AgBTe2 (C2/m) by GGA-PBEsol → incompressibility 41 GPa
ordered Ga0.25Al0.75P0.25Sb0.75 (Cm) by HSE06 → ΔE_f -0.33 eV per atom
In2SbBi (I-42d) by PET-MAD-S 1.6 (machine-learned potential) → volume 36.6 Å³/atom
vanadium(IV) oxide(R), +0.75% isotropic strain within the (110) plane by HSE06 (remark: doubtful: the result may have an error that comes from the set-up or the analysis) → wavenumber of the lowest-lying optical phonon at the Brillouin zone centre (negative if imaginary) -217.9 cm⁻¹
Ca2SnTe3 (Immm), -1% uniaxial strain along [010] by PET-OMAD-S (machine-learned potential) → volume 31.1 Å³/atom
NiAg5 (Cmmm), +0.75% isotropic strain within the (001) plane by r²SCAN → lattice parameter a 4.085 Å, lattice parameter b 12.03 Å, c-axis lattice parameter 3.946 Å, density 10.25 g cm⁻³, average nearest-neighbor distance 2.769 Å, minimum distance from Ag to its nearest neighbors 2.759 Å
CuSiS3 (Pmma) by LDA → DOS near E_F (about ±0.4 eV) 0.397 states/eV per atom
ordered InSe0.25S0.75 (Cm), +0.5% isotropic strain within the (100) plane by LDA → volume 26.2 Å³/atom